HISS gives VMgCa2O4 (space group Cmmm) (remark: not the ground state) a highest zone-centre vibration of the computed cell of 592.2 cm⁻¹, a largest spin moment on one atom of 2.535 μB and an energy of mixing from Mg3VO4 and Ca3VO4 in the Cmmm structure of 104.8 meV/atom.